r²SCAN+rVV10 gives the etch step (*O)3Si(OCH3) + HF(g) + HF(g) → (*O)3SiF + CH3OH(g) + HF(g) (HF replacing OCH3, with a second HF as the proton's relay) on (101) α-cristobalite SiO2 bearing 4.9 OCH3 groups per nm² (simulation cell of 1.63 nm²) a vacuum-aligned HOMO level of the starting slab of -6.72 eV, a vacuum-referenced lowest unoccupied eigenvalue of the slab prior to the step of -0.48 eV, a highest occupied energy level of the slab relative to vacuum after the reaction step and removal of any gaseous product of -6.81 eV and a lowest unoccupied energy level of the slab relative to vacuum after the reaction step and removal of any gaseous product of -0.60 eV.

r²SCAN+rVV10 gives the reaction O-H* + O-Hf(C5H5)(NMe2)2* → (O)2Hf(C5H5)(NMe2)* + HNMe2 (later ligand exchange; following O-H* + HfCp(NMe2)3 → O-Hf(C5H5)(NMe2)2* + HNMe2; the grafted Hf is bonded to one O of the surface) on a-Ta2O5 surface with an areal OH density of 4.7 × 10¹⁴ cm⁻² (in-plane supercell area of 1.27 nm²) (remark: one patch of a glass that a learned potential made; the starting surface has a lower form) a vacuum-referenced highest occupied level of the unreacted slab of -5.38 eV, a lowest unoccupied eigenvalue of the slab prior to the step (E_vac = 0) of -2.60 eV, a change in the slab's outward dipole per supercell on going from the initial surface to the saddle point of 0.22 e Å and a Hirshfeld (stockholder) charge of the reacting O atom in the transition structure of -0.39 e.

r²SCAN+rVV10 predicts that the etch step *Al + *NH + HCl(g) + H2O(g) → *Al-Cl + *NH-H + H2O(g) (HCl splitting its H-Cl bond over Al and NH, with H2O as the proton's relay) on AlN(10-10) passivated with a single NH2 on every outermost Al and a single H on every outermost N (simulation cell of 0.93 nm²) has a vacuum-aligned HOMO level of the starting slab of -5.28 eV, a vacuum-referenced lowest unoccupied eigenvalue of the slab prior to the step of -1.14 eV, a highest occupied energy level of the slab relative to vacuum after the reaction step and removal of any gaseous product of -5.57 eV and a lowest unoccupied energy level of the slab relative to vacuum after the reaction step and removal of any gaseous product of -1.67 eV.

r²SCAN+rVV10 predicts that the reaction O-H* + AlMe3 → O-AlMe2* + CH4 (first ligand exchange) on chlorinated α-Al2O3(0001), with 5.1 terminal Cl and 5.1 bridging OH per nm² (1.37 nm² cell) has a vacuum-referenced highest occupied level of the unreacted slab of -8.76 eV, a lowest unoccupied eigenvalue of the slab prior to the step (E_vac = 0) of -2.81 eV, a highest occupied level of the slab relative to the vacuum level after the reaction and removal of any gaseous product of -8.05 eV and a slab LUMO energy relative to vacuum after the reaction step (any gaseous product removed) of -2.45 eV.

r²SCAN+rVV10 predicts that the reaction N-H* + Si2H6 → N-SiH2(SiH3)* + H2 (first ligand exchange) on NH2/NH-terminated β-Si3N4(0001) (6.0 and 6.0 nm⁻², respectively) (in-plane supercell area of 1.50 nm²) has a vacuum-referenced highest occupied level of the unreacted slab of -4.24 eV, a lowest unoccupied eigenvalue of the slab prior to the step (E_vac = 0) of -0.54 eV, a change in the slab's outward dipole per supercell on going from the initial surface to the saddle point of -0.73 e Å and a Hirshfeld (stockholder) charge of the reacting N atom in the transition structure of -0.23 e.

r²SCAN+rVV10 gives the reaction O-H* + GeBr4 → O-GeBr3* + HBr (first ligand exchange) on hydroxylated monoclinic HfO2(-111), with 2.3 terminal OH and 2.3 bridging OH per nm² (1.31 nm² cell) a vacuum-referenced highest occupied level of the unreacted slab of -7.02 eV and a lowest unoccupied eigenvalue of the slab prior to the step (E_vac = 0) of -2.18 eV.

r²SCAN+rVV10 gives the reaction Te (adatom) + P (top layer) → Te (top layer) + P (adatom) (incorporation of an adatom) on bare GaP(110) (in-plane supercell area of 1.25 nm²) (remark: its k-points omit Γ, so the gap may be too wide) a highest occupied level of the slab (with Te as an adatom, relative to vacuum) of -5.73 eV, a lowest unoccupied level of the slab (with Te as an adatom, relative to vacuum) of -3.96 eV, a highest occupied level of the slab (with Te in the top layer, and the P atom that it displaced as an adatom nearby, relative to vacuum) of -5.59 eV and a lowest unoccupied level of the slab (with Te in the top layer, and the P atom that it displaced as an adatom nearby, relative to vacuum) of -3.97 eV.

r²SCAN+rVV10 gives the reaction Sb2(g) → Sb2* (adsorption of a growth species) on bare AlAs(110) (in-plane supercell area of 1.36 nm²) (remark: its k-points omit Γ, so the gap may be too wide) a highest occupied level of the slab before adsorption, relative to vacuum of -5.81 eV, a lowest unoccupied level of the slab before adsorption, relative to vacuum of -3.96 eV, an E_HOMO (vs. vacuum) of the slab with the adsorbed molecule of -5.35 eV and a lowest unoccupied level of the slab with the molecule adsorbed, relative to vacuum of -3.83 eV.